{"compound": "La2Ni4ZnGe3", "space_group": "P-4m2", "method": "DFT-r2SCAN", "calculated density [g cm⁻³]": 7.76, "E_hull (compound itself excluded from the hull) [meV/atom]": -4, "atomisation energy per atom [eV atom⁻¹]": 4.59, "DOS at the Fermi level [per eV per atom]": 0.60}
{"compound": "Cu3InTe4", "space_group": "I-42m, no. 121", "method": "r2SCAN+rVV10", "calculated density [g cm⁻³]": 6.28, "E_hull (compound itself excluded from the hull) [meV/atom]": 9, "atomisation energy per atom [eV atom⁻¹]": 3.32, "DOS at the Fermi level [per eV per atom]": 0.59}
{"compound": "BiMg2VO6", "space_group": "Cmcm, no. 63", "method": "DFT-r2SCAN", "calculated density [g cm⁻³]": 5.07, "E_hull (compound itself excluded from the hull) [meV/atom]": 6, "atomisation energy per atom [eV atom⁻¹]": 5.22, "experiment": "density = 5.093 g/cm³ (single crystal, calculated from X-ray cell, single-crystal X-ray diffraction)"}
{"compound": "tetragonal YPO4", "method": "DFT-r2SCAN", "calculated density [g cm⁻³]": 4.25, "E_hull (compound itself excluded from the hull) [meV/atom]": -193, "atomisation energy per atom [eV atom⁻¹]": 6.45, "experiment": "density = 4.307 g/cm³ (xenotime (zircon type), 299 K, X-ray diffraction)"}
{"compound": "Y2PtZn16", "space_group": "R3m, no. 160", "method": "r2SCAN+rVV10", "calculated density [g cm⁻³]": 8.13, "E_hull (compound itself excluded from the hull) [meV/atom]": 5, "atomisation energy per atom [eV atom⁻¹]": 2.55, "DOS at the Fermi level [per eV per atom]": 0.32}
{"compound": "Sc9As5O5", "space_group": "P4/n, no. 85", "method": "r2SCAN+rVV10", "calculated density [g cm⁻³]": 4.52, "E_hull (compound itself excluded from the hull) [meV/atom]": 46, "atomisation energy per atom [eV atom⁻¹]": 6.08, "DOS at the Fermi level [per eV per atom]": 0.25}
{"compound": "Pr2O3", "space_group": "Ia-3", "method": "DFT-r2SCAN", "calculated density [g cm⁻³]": 6.16, "E_hull (compound itself excluded from the hull) [meV/atom]": -447, "experiment": "density = 6.32 g/cm³ (cubic, theoretical density)"}
{"compound": "SrCa3V4(PO4)8", "space_group": "C2/m", "method": "r2SCAN+U", "calculated density [g cm⁻³]": 3.34, "E_hull (compound itself excluded from the hull) [meV/atom]": 2}
{"compound": "Y2W2O7", "space_group": "R3m, no. 160", "method": "DFT-r2SCAN", "calculated density [g cm⁻³]": 8.11, "E_hull (compound itself excluded from the hull) [meV/atom]": 175, "atomisation energy per atom [eV atom⁻¹]": 6.83}
{"compound": "Ba4Zn4N", "space_group": "I4/mmm, no. 139", "method": "r2SCAN+rVV10", "calculated density [g cm⁻³]": 5.17, "E_hull (compound itself excluded from the hull) [meV/atom]": 84, "atomisation energy per atom [eV atom⁻¹]": 2.55, "DOS at the Fermi level [per eV per atom]": 0.72}
{"compound": "Rh3Bi2Se2", "space_group": "C2/m, no. 12", "method": "DFT-r2SCAN", "calculated density [g cm⁻³]": 9.89, "E_hull (compound itself excluded from the hull) [meV/atom]": 41, "atomisation energy per atom [eV atom⁻¹]": 4.07, "DOS at the Fermi level [per eV per atom]": 0.41}
{"compound": "Sc3Sb2Se", "space_group": "C2/m", "method": "DFT-r2SCAN", "calculated density [g cm⁻³]": 5.33, "E_hull (compound itself excluded from the hull) [meV/atom]": 20, "atomisation energy per atom [eV atom⁻¹]": 4.63, "DOS at the Fermi level [per eV per atom]": 0.36}
{"compound": "Bi2Ti4O11", "space_group": "C2/m", "method": "DFT-r2SCAN", "calculated density [g cm⁻³]": 6.29, "E_hull (compound itself excluded from the hull) [meV/atom]": -2, "atomisation energy per atom [eV atom⁻¹]": 5.96, "experiment": "Bi2Ti4O11 (C2/c): density = 6.1 g/cm³ (single crystal, pycnometric)"}
{"compound": "Mg17Zn9MoO27", "space_group": "R3m, no. 160", "method": "DFT-r2SCAN", "calculated density [g cm⁻³]": 4.92, "E_hull (compound itself excluded from the hull) [meV/atom]": 96, "atomisation energy per atom [eV atom⁻¹]": 4.69}
{"compound": "ScMgAl", "space_group": "P63/mmc", "method": "DFT-r2SCAN", "calculated density [g cm⁻³]": 2.66, "atomisation energy per atom [eV atom⁻¹]": 3.40, "DOS at the Fermi level [per eV per atom]": 0.28}
{"compound": "GaHf3N2", "space_group": "P6_3/mmc, no. 194", "method": "DFT-r2SCAN", "calculated density [g cm⁻³]": 12.47, "E_hull (compound itself excluded from the hull) [meV/atom]": 51, "atomisation energy per atom [eV atom⁻¹]": 6.73, "DOS at the Fermi level [per eV per atom]": 0.36}